First-principles data

| formula | theory | result |
|---|---|---|
| P_Si at the a-Ti0.50(Si,Ge)0.50/Si0.5Ge0.5 contact (sample 6, plane 1, site 3, nearest neighbours: 4 Ti, 2 Si) | r2SCAN (VASP, unrelaxed, k points: 2) | segregation energy relative to the bulk -1.47 eV; ΔΦBn -0.058 eV |
| O–Si(IV)–O migration pathway of silicon at the interface between (110)-oriented silicon and SiO2 (model D, around site 8, 127° and 136° Si–O–Si angles) | HSE06 | defect formation energy relative to the atom in c-Si 4.64 eV |
| O on Hf(0001) under -3% strain | the mean of r2SCAN and BEEF-vdW | adsorption energy of atomic oxygen at 1/4 monolayer coverage -6.12 eV; ΔE_ads(O, 1/4 → 1/2 ML) -5.87 eV; ΔE_ads(O, 1/2 → 1 ML) -5.11 eV; ω⊥ of adsorbed O at θ = 1/4 ML 455 1/cm; surface–subsurface layer swap energy with adsorbed O 0.00 eV/atom |
| substitutional B on Ge site 5 (3 Ti, 2 Ge and 1 Si neighbors) in the amorphous Ti0.33(Si,Ge)0.67 contact film on Si0.5Ge0.5 (sample 4) | r2SCAN | volume change on adding the dopant -2.70 Å3; residual energy after dopant removal 0.00029 eV; absolute residual ΔV after dopant removal 0.23 Å3 |